First-principles data

With GGA-PBEsol, we obtain for CoRu2 (space group C2/c) a volume of 12.3 Å³/atom. With rVV10, we obtain for Cd2I6Mn (space group P-31m) a volume of 35.6 Å³/atom. Calculations on Bi2O8SSb4 (space group P-1) with GGA-PBEsol yield a volume of 17.6 Å³/atom. Calculations on AgLa2Mg (space group Amm2) with vdW-DF (remark: doubtful: it relaxed to a cell whose proportions differ from the given one's by over 8%) yield a volume of 31.2 Å³/atom.